Calculations on GeSi2O6 (space group C222) (+1.5% biaxial strain in the (001) plane) with DFT-PBE yield a m_e* of 0.54 m0.
Calculations on Si3Ge3N8 (space group R3) with DFT-PBEsol yield a m_e* of 0.36 m0.
With DFT (LDA), we obtain for CdGePb2O4 (space group No. 107) a m_e* of 2.10 m0.
Calculations on HfSn3O8 (space group I-42m) (at 2.5 GPa) with optB88-vdW yield a m_e* of 0.24 m0.